Computed values

orthorhombic AlTi₅ZrP₂ [Amm2]; r2SCAN; density 4.742 g/cm³; mean distance to the nearest neighbour 2.588 Å; lattice constant a 3.602 Å; lattice constant b 11.81 Å; lattice constant c 6.908 Å; mean distance from the P site to its 9 nearest neighbours 2.679 Å
monoclinic CrIBr₂ [C2], antiferromagnetic order between adjacent (001) planes; r2SCAN+rVV10; density 4.730 g/cm³; mean distance to the nearest neighbour 2.562 Å
monoclinic Pt₄K₂SeS₅ [Cm]; HSE06; density 6.372 g/cm³; mean distance to the nearest neighbour 2.508 Å; lattice constant a 12.41 Å; lattice constant b 7.080 Å; lattice constant c 7.825 Å; β of the conventional cell 123.7 °
tetragonal SnLaSr₂O [P4/mmm]; PBEsol; density 5.797 g/cm³; mean distance to the nearest neighbour 2.728 Å; lattice constant a 5.064 Å; lattice constant c 5.014 Å; mean distance from the Sr site to its 2 nearest neighbours 2.532 Å
monoclinic AlBi₂S₄Cl [C2/m]; r2SCAN; density 5.378 g/cm³; mean distance to the nearest neighbour 2.567 Å; lattice constant a 12.14 Å; lattice constant b 3.769 Å; lattice constant c 9.397 Å; β of the conventional cell 119.0 °
trigonal RaP₂O₆ [P3̄1m]; HSE06; density 5.873 g/cm³; mean distance to the nearest neighbour 1.817 Å; lattice constant a 4.561 Å; lattice constant c 6.027 Å; mean distance from the P site to its 6 nearest neighbours 1.704 Å
monoclinic PtV₂Nb₂ [Pm], Pm ordering, 55% unlike pairs; r2SCAN; density 10.30 g/cm³; mean distance to the nearest neighbour 2.627 Å; lattice constant a 5.193 Å; lattice constant b 4.473 Å; lattice constant c 6.845 Å; β of the conventional cell 101.7 °
FeSb2O6 [P-31c]; r2SCAN; density 6.445 g/cm³; mean distance to the nearest neighbour 2.012 Å; lattice constant a 5.127 Å; lattice constant c 8.951 Å
Sn4SSe2Te [I-4m2]; r2SCAN; density 5.875 g/cm³; mean distance to the nearest neighbour 2.958 Å; lattice constant a 6.080 Å; lattice constant c 12.12 Å; mean distance from the Sn site to its 6 nearest neighbours 3.038 Å
tetragonal Mn₂BaPSb [I4mm]; PBEsol; density 6.492 g/cm³; mean distance to the nearest neighbour 2.519 Å; lattice constant a 3.862 Å; lattice constant c 13.72 Å; mean distance from the Sb site to its 4 nearest neighbours 2.557 Å
tetragonal Sn₅NiU [P4/mmm]; PBEsol; density 9.493 g/cm³; mean distance to the nearest neighbour 2.851 Å; lattice constant a 4.533 Å; lattice constant c 7.579 Å; mean distance from the Ni site to its 8 nearest neighbours 2.710 Å
trigonal In₄B₂N₃As₃ [P3m1]; r2SCAN; density 5.979 g/cm³; mean distance to the nearest neighbour 2.049 Å; lattice constant a 3.202 Å; lattice constant c 23.38 Å; mean distance from the B site to its 4 nearest neighbours 1.983 Å
trigonal PtSnTiS₆ [P3̄1c]; r2SCAN+rVV10; density 4.847 g/cm³; mean distance to the nearest neighbour 2.423 Å; lattice constant a 6.126 Å; lattice constant c 11.68 Å; mean distance from the Ti site to its 6 nearest neighbours 2.458 Å
cubic SnTi₃ [Pm3̄m], -2.4% equibiaxial strain in (110); r2SCAN; density 6.273 g/cm³; mean distance to the nearest neighbour 2.867 Å; shortest distance from Sn to its first shell of neighbours 2.867 Å; longest distance from Sn to its first shell of neighbours 2.987 Å; strain normal to the (110) plane 1.670 %; vs experimental value: unstrained SnTi3 (P63/mmc): density 6 g/cm³
tetragonal Au₃Sr₄Sb [I4/mmm]; PBEsol; density 7.901 g/cm³; mean distance to the nearest neighbour 3.278 Å; lattice constant a 5.414 Å; lattice constant c 15.25 Å; mean distance from the Sr site to its 14 nearest neighbours 3.530 Å
monoclinic Zr₃CaSr₂O₉ [Pm]; r2SCAN; density 5.164 g/cm³; mean distance to the nearest neighbour 2.167 Å; lattice constant a 5.723 Å; lattice constant b 24.45 Å; lattice constant c 5.819 Å; β of the conventional cell 90.10 °
Ru3Ni2Co2 [R-3m]; PBEsol; density 10.72 g/cm³; mean distance to the nearest neighbour 2.498 Å; lattice constant a 2.589 Å; lattice constant c 43.12 Å; mean distance from the Ni site to its 12 nearest neighbours 2.522 Å
Mg2CoAs2O8 [P-1]; PBEsol; density 4.061 g/cm³; mean distance to the nearest neighbour 1.769 Å; lattice constant a 5.130 Å; lattice constant b 5.299 Å; lattice constant c 6.640 Å; mean distance from the Co site to its 4 nearest neighbours 1.992 Å
hexagonal MoLiRbO₄ [P6₃]; HSE06; density 3.243 g/cm³; mean distance to the nearest neighbour 1.949 Å; lattice constant a 5.582 Å; lattice constant c 9.577 Å; mean distance from the Mo site to its 4 nearest neighbours 1.755 Å
tetragonal AlIn₂S₄ [I4̄]; r2SCAN; density 3.542 g/cm³; mean distance to the nearest neighbour 2.354 Å; lattice constant a 5.903 Å; lattice constant c 10.36 Å; mean distance from the S site to its 3 nearest neighbours 2.483 Å
monoclinic Hg₃AsCl₂Br [Pm]; PBEsol; density 6.498 g/cm³; lattice constant a 6.923 Å; lattice constant b 4.568 Å; lattice constant c 6.933 Å; β of the conventional cell 105.3 °; mean distance from the Hg site to its 4 nearest neighbours 2.707 Å
rhombohedral InTmTe₂ [R3̄m]; PBEsol; density 7.228 g/cm³; mean distance to the nearest neighbour 3.109 Å; lattice constant a 4.340 Å; lattice constant c 22.77 Å; mean distance from the In site to its 6 nearest neighbours 3.215 Å
rhombohedral CuNi₂Co₂ [R3m]; PBEsol; density 9.407 g/cm³; mean distance to the nearest neighbour 2.440 Å; lattice constant a 2.453 Å; lattice constant c 30.37 Å; mean distance from the Ni site to its 12 nearest neighbours 2.456 Å
monoclinic CrNb₁₀ [C2/m]; r2SCAN; density 8.502 g/cm³; mean distance to the nearest neighbour 2.737 Å; lattice constant a 13.33 Å; lattice constant b 4.684 Å; lattice constant c 7.013 Å; β of the conventional cell 119.0 °
As2Se5 [C2/m]; rev-vdW-DF2; density 5.138 g/cm³; mean distance to the nearest neighbour 2.504 Å; lattice constant a 12.89 Å; lattice constant b 3.690 Å; lattice constant c 8.172 Å; β of the conventional cell 115.1 °; vs experimental value: As2Se5 (amorphous, glass): density 4.53 g/cm³
LiNa2AgO2 [I4/mmm]; PBEsol; density 3.634 g/cm³; mean distance to the nearest neighbour 2.027 Å; lattice constant a 4.829 Å; lattice constant c 7.555 Å; mean distance from the Li site to its 14 nearest neighbours 2.981 Å
trigonal Nb₂NiSr₃O₉ [P3̄m1]; r2SCAN; density 5.663 g/cm³; mean distance to the nearest neighbour 2.129 Å; lattice constant a 5.640 Å; lattice constant c 6.933 Å; mean distance from the Nb site to its 6 nearest neighbours 1.983 Å
hexagonal VTiGe [P6̄2m]; PBEsol; density 6.443 g/cm³; mean distance to the nearest neighbour 2.530 Å; lattice constant a 6.724 Å; lattice constant c 3.386 Å; mean distance from the V site to its 12 nearest neighbours 2.773 Å
Sc2In2AlN5 [R3m], R3m order with 12% unlike pairs; r2SCAN; density 6.114 g/cm³; mean distance to the nearest neighbour 2.223 Å; lattice constant a 3.184 Å; lattice constant c 77.33 Å
W2Ru4IrPt [P1]; r2SCAN; density 16.90 g/cm³; mean distance to the nearest neighbour 2.674 Å; lattice constant a 7.003 Å; lattice constant b 7.004 Å; lattice constant c 7.037 Å
hexagonal SnAuCu₆ [P6̄m2]; r2SCAN; density 10.73 g/cm³; mean distance to the nearest neighbour 2.589 Å; lattice constant a 5.355 Å; lattice constant c 4.342 Å; mean distance from the Au site to its 12 nearest neighbours 2.690 Å
Nb2Pb [I4/mmm]; r2SCAN; density 10.95 g/cm³; mean distance to the nearest neighbour 2.919 Å; lattice constant a 3.585 Å; lattice constant c 9.279 Å; mean distance from the Pb site to its 10 nearest neighbours 3.015 Å